Computed values

## P, 2D form, -0.8% equibiaxial in-plane strain
SevenNet-l3i5 (machine-learned potential) results
strain energy: 1.007 meV atom⁻¹
mean normal membrane stress (tension positive): -0.552 N/m